compound	space group	theory	ΔEg^DFT (initial phase → rutile phase) [eV]	(V_rutile − V_initial)/V_initial [%]
CaH2	Fm-3m	the relaxation of a second structure type (r2SCAN)	2.76	18.1
intermetallic Cd2Zn	#225	the relaxation of a second structure type (r2SCAN)	0.00	15.7
UN2	Fm-3m	the relaxation of a second structure type (r2SCAN)	-0.21	16.4
fluorite-type PtAl2	Fm-3m	the relaxation of a second structure type (r2SCAN)	0.00	16.7
antifluorite rubidium oxide	#225	the relaxation of a second structure type (r2SCAN)	-1.33	18.0
intermetallic PdIn2	#225	the relaxation of a second structure type (r2SCAN)	0.00	15.3